When a neutral gallium vacancy (site 1 of 4) in trigonal Ga₄TeS₃ (space group P3m1) (32 atoms per supercell) is calculated with LDA (remark: doubtful), the total spin moment per cell is 0.000 Bohr magnetons and the highest spin magnetic moment among all atomic sites is 0.000 Bohr magnetons.
When substitutional strontium on the calcium site in tetragonal CaSc₂Pt₃ (space group P4/mmm) (1 out of 4) is calculated with r2SCAN, the N(E) within ~0.4 eV of EF is 0.488 states/eV per atom.
We ran HSE06 on monoclinic Rb₂CaBr₄ (010) (space group C2/m) (10.8 Å thick layer) and found that its surface energy σ is 0.22 J m-2.
We ran LDA on monoclinic SrOsO₃ (001) (space group C2/m) (4.1 Å thick layer) and found that its EA is 3.93 eV.
We ran BLYP on hexagonal BaRh₂Sn (101̄0) (space group P6₃/mmc) (3.9 Å thick layer) (remark: doubtful: it includes the strain energy of another functional's geometry) and found that its surface energy σ is 0.94 J m-2.
When substitutional cesium on the potassium site in orthorhombic K₂SiP₂ (space group Ibam) (1 out of 12) is calculated with HSE06, the computed largest energy gap near the Fermi level is 1.968 eV and the computed E_gap (HOMO-LUMO) is 1.968 eV.
When orthorhombic Ga₅Ge (100) (space group Cmmm) (11.7 Å thick layer) is calculated with LDA (remark: doubtful), the N(E) within ~0.2 eV of EF is 0.409 states/eV per atom.
When substitutional bismuth on the gallium site in hexagonal V₂GaC (space group P6₃/mmc) (1 out of 8) is calculated with PBEsol, the N(E) within ~0.4 eV of EF is 0.622 states/eV per atom.
When the (110) surface of BaCuAs (space group I41md) (7.8 Å film) is calculated with HSE06, the ionization potential (IP) is 3.71 eV.
We ran PBEsol on Mg2Zn3STe4 (space group R3m) and found that its E_f is -0.66 eV atom⁻¹.
When monoclinic Rh₄CoNi₅ (100) (space group C2/m) (6.4 Å thick layer) is calculated with r2SCAN+rVV10 (remark: doubtful: it includes the strain energy of another functional's geometry), the surface energy σ is 2.67 J m-2.
We ran BEEF-vdW on La3Si2CO9F3 (space group Amm2) (remark: doubtful: it includes the strain energy of another functional's geometry) and found that its ΔE_mix vs. P6̄2m LaCO₃F and P6̄2m LaSiO₃F is 20.41 meV per atom.
When tetragonal SrMg₂PtIn (100) (space group I4mm) (6.6 Å thick layer) is calculated with r2SCAN, the workfunction is 3.35 eV.
We ran HSE06 on substitutional arsenic on the scandium site in thortveitite (Sc₂Si₂O₇) (space group C2/m) (1 out of 8) (remark: doubtful: it includes the strain energy of another functional's geometry) and found that its substitution energy E_sub is 8.19 eV.
We ran r2SCAN on a (110)-oriented slab of FeP₄ (thickness ~9 Å, As replacing the outermost P atoms) and found that its ionization potential (IP) is 5.17 eV.
When tetragonal HfGeO₄ (100) (space group P4̄2₁m) (4.6 Å thick layer) is calculated with HISS, the computed smallest direct gap is 5.461 eV.
We ran r2SCAN on orthorhombic Ti₂MoWGe₄Si₄ (space group C222) and found that its V/N is 14.6 Å3/atom.
When substitutional barium on the scandium site in AlB2-type ScB₂ (1 out of 8) is calculated with LDA, the N(E) within ~0.4 eV of EF is 0.383 states/eV per atom.
We ran MACE-MPA-0 (machine-learned potential) on tetragonal TaTiWMo₅ (space group P4₂/mmc) and found that its GH is 99.14 GPa, its isotropic Young's modulus in the Voigt–Reuss–Hill (VRH) scheme is 265.7 GPa, its c11 is 482.9 GPa, its c12 is 174.2 GPa, its c13 is 175.6 GPa and its c33 is 473.2 GPa.
We ran r2SCAN on rhombohedral Pd₂Te₃ (112̄0) (space group R3̄m) (4.0 Å thick layer) and found that its average nearest-neighbor distance ⟨dNN⟩ is 2.594 angstrom, its vertical distance between the film's topmost and bottommost nuclei is 3.502 angstrom and its minimum distance between any two atoms is 2.577 angstrom.
We ran HSE06 on substitutional zinc on the magnesium site in tetragonal MgCdS₂ (space group P4̄m2) (1 out of 8) and found that its substitution energy E_sub is 1.27 eV.
We ran PBEsol on rhombohedral BaPd₂Au (space group R3̄m) and found that its V/N is 23.9 Å3/atom.
We ran HSE06+D3(BJ) on triclinic HfZrVTe₂Se₄ (space group P1) and found that its computed Eg is 0.00 eV.
We ran WC on trigonal SrLaZn₂Si₂ (112̄0) (space group P3̄m1) (4.2 Å thick layer) and found that its workfunction is 2.62 eV.
We ran r2SCAN+SOC on Zr substituting for Sc in Mg2Sc3Pd3 (space group P63/mcm) (1 in 12) and found that its N(E) within ~0.4 eV of EF is 0.706 states/eV per atom.
When In substituting for Pd (next to 4 Ag and 8 Pd) in Pd4Ag (space group C2/m) (1 in 28) is calculated with MACE-MPA-0 (machine-learned potential), the substitution energy E_sub is -1.58 eV.
We ran r2SCAN-L on substitutional silicon on the carbon site in cubic Zr₃V₃C (space group Fd3̄m) (1 out of 4) and found that its N(E) within ~0.4 eV of EF is 1.303 states/eV per atom.
We ran optB88-vdW on substitutional copper on the gold site in tetragonal Zr₂PdAu (space group P4/mmm) (1 out of 8) (remark: doubtful: it includes the strain energy of another functional's geometry) and found that its substitution energy E_sub is 0.94 eV.
When a neutral carbon vacancy (next to 2 Al, 1 Ti and 3 V) in triclinic TiAlV₂C₄ (space group P1̄) (32 atoms per supercell) is calculated with PBEsol, the N(E) within ~0.4 eV of EF is 0.352 states/eV per atom.
We ran r2SCAN on substitutional cadmium on the silver site in orthorhombic TiMo₅IrAg (space group Pmm2) (1 out of 4) and found that its N(E) within ~0.4 eV of EF is 0.938 states/eV per atom.
We ran PBEsol on Mg substituting for Sc (site 3 of 3) in Sc5InN6 (space group P2/m) (1 in 10) and found that its substitution energy E_sub is 3.30 eV.
We ran r2SCAN on trigonal CsMnBiCl₆ (112̄0) (space group P312) (6.8 Å thick layer) and found that its surface energy σ is 0.12 J m-2.